Simulation summary

Formula & Symmetry & System & Functional & Remark & Result \\
\hline
clean TiN(100) surface & - & inhibitor layer of (diethylamino)trimethylsilane (bound by SiMe3(NEt2) → SiC7H18N* + ½ H2), simulation cell cross-section 1.78 nm² & rev-vdW-DF2//r²SCAN+rVV10 & r2SCAN+rVV10 missed its lab check on layers' densities and losses; this layer may not form & saturation coverage (until sites run out or further molecules gain over 0.5 eV less than the first) 1.7 molecules per nm² \\
fifth intermediate in the aqueous cleavage of the Si-N bond of Si(NH2)2F-NHSiH3 (a cluster model of silicon nitride) by HF with acetic acid & - & 3 further explicit waters, etchant at 1 mol/L, its parts already together, associative path; at this point: adduct & B3LYP-D4/C-PCM & - & Si-N distance (bond to the leaving group) 1.970 Å; Si-O distance (new bond) 1.707 Å; angle between the new bond and the bond to the leaving group 91 degrees \\
CHNH* → HCN* + H* on Mo(321) & - & - & RPBE//rev-vdW-DF2 & - & activation barrier from the adsorbed reactant 1.29 eV \\
the (332)[1-10] symmetric tilt grain boundary in β-Sn & - & - & r2SCAN meta-GGA & not checked against measurements & work of cleaving the perfect crystal on the boundary's planes 1.09 J/m² \\
clean Ru(0001) & - & reaction HfCp2Cl2 → Hf(C5H5)2Cl* + Cl* (HfCp2Cl2 = dichlorobis(cyclopentadienyl)hafnium) at a full inhibitor layer of butanethiol (bound by BuSH → C4H9S* + ½ H2; 5.7 per nm²), less one molecule per cell,, simulation cell cross-section 1.57 nm² & optB88-vdW//r²SCAN+rVV10 & not checked against measurements; a product has no bond to the surface, and might desorb & reaction energy (from the separated reactants to the adsorbed products) 0.32 eV \\
the gas-phase dissociative electron attachment e⁻ + (SiCl3)2O → SiCl3OSiCl2⁻ + Cl & - & parent molecule: hexachlorodisiloxane & r²SCAN-D4//ωB97X-D3(BJ) & not checked against measurements & thermochemical threshold energy at 0 K 1.87 eV \\
reaction Co(iPr-amd)2(g) + 2/3 Si3H8(g) → CoSi2(s) + 2 CH3CCH(g) + 4 CH3CN(g) + C2H4(g) + 23/3 H2(g) & - & iPr-amd: N,N'-diisopropylacetamidinate & RPBE//rev-vdW-DF2 & this method missed its lab check, putting depositions too far uphill & electronic reaction energy 6.49 eV; reaction free energy with each gas at 1 bar (200 °C) -4.22 eV; reaction free energy with each gas at 1 bar (300 °C) -6.08 eV; reaction free energy with each gas at 1 bar (400 °C) -7.94 eV \\
clean Cu(111) & - & tricarbonyl(trimethylenemethane)ruthenium adsorbed on a full inhibitor layer of pyridine (bound by pyridine → C5H4N* + ½ H2; 4.7 per nm²), less one molecule per cell,, simulation cell cross-section 1.48 nm² & optB88-vdW//r²SCAN+rVV10 & not checked against measurements & molecular adsorption energy (negative if bound) -0.75 eV \\
an extra Co atom in organosilicate glass (SiCOH) with two methyl groups to three Si & - & charge 0, mean over cells & r2SCAN meta-GGA & the glass is a bond-switching model; charge or spin leaves the guest in some cells; an electronic state is unsure; a saddle is unconfirmed & Bader charge of Co (at the transition state of migration) 0.50 e; net spin moment (at the transition state of migration) 2 μB; distance from Co to its nearest atom (at the transition state of migration) 1.52 Å; strain energy of the glass (at the transition state of migration) 3.68 eV \\
Ag monomer on bare TaC(100) & - & no chemical reaction with the support & DFT (PBEsol) & the same calculation in r2SCAN+rVV10 missed its lab check & binding energy against the free atom (positive if bound) 1.82 eV \\
isolated system of one neutral manganese atom and one neutral yttrium atom & - & head-on impact, CM-frame energies, lowest electronic state obtained & scalar-relativistic CCSD(T) & not checked against measurements & distance of closest approach (at 10 eV) 1.473 Å; distance of closest approach (at 30 eV) 1.251 Å; distance of closest approach (at 100 eV) 1.008 Å; distance of closest approach (at 300 eV) 0.801 Å; distance of closest approach (at 1000 eV) 0.582 Å; distance of closest approach (at 3000 eV) 0.4028 Å \\
amorphous SiO$_{2}$ bearing 4.1 silicon-bound CH$_{3}$ groups per square nanometer & - & surface Si atom (bonded to 2 O and C, and to O of the adsorbate; 1.8 Å below the adsorbate-free surface's top heavy atom) beside reacted butanal (turned into C5H11O (with CH3 from the slab, on Si)), adsorbed at a surface density of 0.69 × 10¹⁴ per cm² & HSE06 ΔSCF on r²SCAN+rVV10 geometries & its lab check passed, but had no case like this; one small patch, and a learned potential made the glass; other products may be lower & core-level Si 2p3/2 binding energy (from the vacuum level of the adsorbate-free surface, calibrated to one measured line) 107.00 eV; core-level Si 2p3/2 binding-energy shift (relative to the substrate's own line) -1.10 eV \\
free-standing ZrO$_{2}$ slab (parent phase: polar orthorhombic Pca21, orientation: (101), cation layers: 8) & - & c-axis polarization, per 37 Å² cell: 1 extra OH⁻ on the positive side, 1 extra H⁺ on the negative side & r²SCAN+rVV10 & not checked against measurements & spacing between cation layers 7 and 8 (counted from the polarization's positive face) 1.639 Å \\
otherwise H-passivated Si(001)-2×1 surface with rebonded SB steps & - & reaction SiH3CH3(g) → SiH2CH3* + H* (dissociative adsorption; SiH2CH3 goes to the Ge atom and H to the Si atom) at two neighbouring rebonded atoms at a step's foot (bare Si and bare Ge), periodic surface cell, 4.73 nm² & rev-vdW-DF2//r²SCAN+rVV10 & r2SCAN+rVV10 missed its lab check on barriers & activation barrier (from the adsorbed state) 0.24 eV; transition-state energy (relative to the separated reactants) -0.48 eV; reverse barrier 1.79 eV \\
substitutional palladium on an titanium site in a-TiN & - & sample mean, one value per site & RPBE on r²SCAN geometries & not checked against measurements; a learned potential made the glass & substitution energy (against bulk Pd and bulk Ti) 2.89 eV \\
cubic diindium trioxide & - & defect pair of a gallium dopant on an indium site and an indium monovacancy, charge 0, spin 1/2, on the In site with 6 O at a mean 2.19 Å and the In site with 6 O at a mean 2.19 Å, about C1 symmetry, nucleus: In with 6 O at 2.13 to 2.45 Å, 2.45 Å from the atom with the most spin & DD-PBE0 on HSE06 geometries & the isotropic part lacks core polarization & isotropic ¹¹⁵In hyperfine coupling a -31.4 MHz; axial ¹¹⁵In hyperfine coupling b (A∥ = a + 2b) 0.62 MHz \\
cubic gold & Fm-3m, No. 225 & suspended 0.47 nm diameter [111]-oriented nanowire, periodic cell containing 7 atoms & RPBE on rescaled r²SCAN geometries & - & density of states at the Fermi level 1.17 states/(eV atom) \\
(001) facet of CuCl$_{2}$ & - & ligand transfer Cl* + Zn(C2H5)2 → C2H5* + ZnCl(C2H5), which hands C2H5 to a top Cu atom (originally bonded to 4 Cl), 1.67 nm^2 surface supercell & rev-vdW-DF2//r²SCAN+rVV10 & not checked against measurements; a lower magnetic state may exist; its electronic state is in doubt & adsorption energy before reaction (negative if bound) -1.16 eV; reaction energy (from the separated reactants to the adsorbed products, before desorption) -1.14 eV; reaction energy (from the separated reactants to the separated products, in the surface's lowest form found) -0.89 eV \\
bare Al(111) & - & surface Al atom (bonded to 9 Al, and to Mo of the adsorbate; 0.1 Å below the adsorbate-free surface's top heavy atom) beside the adsorbed product of the step MoO2Cl2 → MoO2Cl* + Cl*, coverage 0.91 per nm² & r²SCAN+rVV10 & not fully relaxed in its magnetic state; the product may have lower forms & shortest bond length Al-Al 2.78 Å; longest bond length Al-Al 3.00 Å; bond length Al-Mo (to the adsorbate) 2.53 Å \\
Si(100)-(2×1) with Br-saturated dimers (1 Br on each dimer Si) & - & one impact of a neutral 5 eV H atom, incident along the normal, aimed at a point 0.1 Å from the highest Si atom, on a line that passes 0.77 Å from Br 2.1 Å above the top and 0.10 Å from Si at the top, slab at 0 K, depths below the host's highest atom, negative above it & r²SCAN molecular dynamics & one trajectory, not a mean & depth of the projectile (at 13.3 fs) -2.31 Å; depth of the projectile (at 15.5 fs) -2.13 Å; depth of the projectile (at 16.2 fs) -2.08 Å; depth of the projectile (at 41.7 fs) 0.51 Å; depth of the projectile (at 74.4 fs) 2.73 Å; depth of the projectile (at 108.9 fs) -0.46 Å \\
gas-phase reaction WF5(OMe) → WF5 + OMe & - & - & ωB97M-V//PBE0-D3(BJ) & not checked against measurements; unsure, as CCSD(T) disagrees & bond dissociation enthalpy at 298 K 358.6 kJ/mol; Gibbs energy of reaction at 298 K and 1 bar 304 kJ/mol; Gibbs energy of reaction at 500 K and 1 bar 266 kJ/mol; Gibbs energy of reaction at 700 K and 1 bar 228 kJ/mol \\
gaseous MoF5(SH) & - & name: pentafluoro(sulfanyl)molybdenum & PBE0-D3(BJ)//ωB97X-D3(BJ) & not checked against measurements & vertical ionization energy 11.09 eV; adiabatic ionization energy (the cation is rearranged) 9.91 eV; vertical electron affinity 3.29 eV; adiabatic electron affinity 4.05 eV; anion vertical detachment energy 4.44 eV \\
hexagonal indium monophosphide & P6$_{3}$mc, No. 186 & T2 (I3) stacking fault on (0001) & PBEsol on r²SCAN geometries & - & step in an electron's potential energy across the fault (going towards the cation face) -0.023 eV \\
beta-Si3N4 & P63/m & interstitial Au, charge 0, spin 1/2, about C3h symmetry, nucleus: Si with 4 N at 1.73 to 1.74 Å, 3.96 Å from the atom with the most spin, mean of 6 alike & HSE06 hybrid DFT & the isotropic part lacks core polarization & principal ²⁹Si hyperfine value (smallest in size) -0.01 MHz; principal ²⁹Si hyperfine value (middle in size) 0.56 MHz; principal ²⁹Si hyperfine value (largest in size) 0.94 MHz \\
InGaZnO$_{4}$ with an amorphous structure & - & reaction In-O + H2O → In-OH + H-O of one molecule with one In-O bond, reaction at one typical 2.19 Å bond, where the attacked In has 6 O ligands and the departing O binds 4 In at 108°, 112° and 139° to that bond & rev-vdW-DF2 on r²SCAN+rVV10 geometries & not checked against measurements; a learned potential made the glass; other bonds change too; the search is unsure in glasses with a metal & energy of the molecule beside the bond before it reacts (relative to the free gas and the empty glass) 0.48 eV \\
amorphous oxide with a metal composition of In:Ga:Zn = 2:1:2 & - & O atom (bonded to 2 In and 2 Zn; 3.27 Å from the defect) at interstitial H (charge -1; as a hydroxyl; nearest metals Zn at 2.4 Å, In at 2.5 Å, Zn at 2.7 Å, Zn at 2.7 Å and In at 2.9 Å) & LAK on r²SCAN geometries & such values missed their lab check; a learned potential made the glass; metals trap two of the electrons, and in HSE06 such forms are almost never as stable as charge +1; includes a lasting rearrangement of the glass & quadrupole coupling C_Q of ¹⁷O 1.37 MHz \\
aqueous cleavage of the Sb-O bond of Sb(OH)2-OSb(OH)2 (a cluster model of the native oxide of a III-V compound of Sb) by H3PO4 & - & 3 additional explicit H₂O, etchant at 1 mol L⁻¹, alternative pathway (associative) rather than the lowest found & LC-ωPBE-D3(BJ)/SMD//B3LYP-D4 & this method missed its lab check; rough, as a constrained structure stands in for a saddle & Gibbs energy barrier at 25 °C (largest rise from the reactants or any minimum reached first) 22.9 kJ/mol \\
gas-phase ion-pair formation e⁻ + FeCp → Fe⁺ + Cp⁻ + e⁻ & - & - & ωB97M-V//ωB97X-D3(BJ) & not checked against measurements; a ground state's spin is unsure & thermochemical threshold energy at 0 K 8.63 eV \\
diamond (carbon) & - & interstitial hydrogen, charge -1, D3d symmetry, local vibrational mode: the highest of 2 & PBEsol at r²SCAN's lattice & rough, as the stretch pulls hard on its neighbours & harmonic wavenumber 2496 cm-1 \\
gaseous ZrFCl3 & - & name: trichlorofluorozirconium & B2GP-PLYP-D3(BJ)//ωB97X-D3(BJ) & - & vertical ionization energy 11.89 eV \\
amorphous In-Zn oxide (In:Zn = 5:1) & - & O atom (bonded to 2 In and 2 Zn; 2.98 Å from the defect) at an O vacancy holding one H (charge +1; as H on metal; the missing O was bonded to 4 In; nearest metals In at 2.0 Å, In at 2.2 Å, In at 2.8 Å, In at 3.0 Å and In at 3.6 Å) & HSE06 on r²SCAN geometries & such values missed their lab check; a learned potential made the glass & quadrupole coupling C_Q of ¹⁷O 2.33 MHz \\
hydroxylated α-Al$_{2}$O$_{3}$(0001) (15.3 bridging OH per nm²) with adsorbed SnCl$_{4}$ & - & undissociated, 0.73 molecules/nm² & rev-vdW-DF2//r²SCAN+rVV10 & not checked against measurements; a bond of the surface opens & adsorption energy (negative if bound) -0.99 eV \\